[LDA] L10 VIr (space group P4/mmm): electronic DOS in a window of about ±0.2 eV centered on the Fermi energy = 1.101 states/eV per atom, avg. Fermi velocity vF = 4.411 10⁵ m/s
[HSE06] orthorhombic CuI2Li4N (space group No. 71): computed minimum direct band gap = 2.498 eV